DFT results

Crystal; System; Method; Remark; Result
C_O-H complex near the a-Al2O3/a-InGaZnO4 interface; 0.1 Å into the a-InGaZnO4 from interface 2; TASK; "one site in one model; the glass itself may hold the carrier; the defect moves or rebonds away from this site; its depth differs with its charge; the same calculation in HSE06 missed its lab check"; (+3/-1) charge transition level above the VBM of amorphous InGaZnO4 1.90 eV
NH-decorated oxygen vacancy close to the a-SiO2/a-InGaZnO4 interface in model 2; 1.3 Å into the a-InGaZnO4 from interface 2; TASK; "one site in one model; a metastable level in HSE06; the glass itself may hold the carrier; the passivant doesn't stay bonded at the defect; the defect moves or rebonds away from this site; includes a wider rearrangement of the stack; an unsure charge correction; the same calculation in HSE06 missed its lab check"; (+5/+4) charge transition level above the VBM of amorphous InGaZnO4 2.31 eV
near-interfacial V_O defect with one Cl atom added, a-HfO2 on a-InGaZnO4; 5.7 Å into the a-HfO2 from interface 1; HISS; "one site in one model; a metastable level in HSE06; the defect moves or rebonds away from this site; includes a wider rearrangement of the stack; the same calculation in HSE06 missed its lab check"; (+2/+1) charge transition level above the VBM of amorphous InGaZnO4 1.75 eV